compound	case	method	remark	result
4H-SiC	substitutional magnesium impurity at the silicon site complexed with a substitutional gallium impurity at the silicon site (Mg_Si–Ga_Si), in its lowest form at each charge	HSE	the spin is unsure; not checked against measurements	charge-state -1 relaxation volume, Fermi level pinned to the valence band edge 12.0 Å3; relaxation volume at charge -1, Fermi level at the bottom of the conduction band 11.6 Å3; change in formation energy per unit tensile biaxial strain in the (001) plane for charge state -1 with the Fermi level at the valence band maximum -284 meV/%; strain sensitivity of the defect formation energy under [100] uniaxial tensile stress, signed minimum over orientations (q = -1, Fermi level at VBM) -123 meV/%; upper limit over orientations of the formation energy vs. tensile strain slope, uniaxial stress along [100], charge -1, Fermi energy at the valence band edge -103 meV/%
monoclinic HfO2	substitutional sulfur impurity at the oxygen site complexed with a substitutional niobium impurity at the hafnium site (S_O–Nb_Hf), in its lowest form at each charge	HSE	not checked against measurements	defect relaxation volume for q = 0 2.7 Å3